Computed values

B2NAs (P3m1) by rev-vdW-DF2 => computed band-gap energy 0.00 eV
TlInCuCl2Br2 (Cmcm) by HSE06 => computed band-gap energy 0.00 eV
C3F5AuClN (P21/m) by HSE06+D3 => computed band-gap energy 4.50 eV
intermetallic W7Co6 (R-3m), under biaxial strain of -2.4% in the (10-10) plane by PBEsol => computed band-gap energy 0.00 eV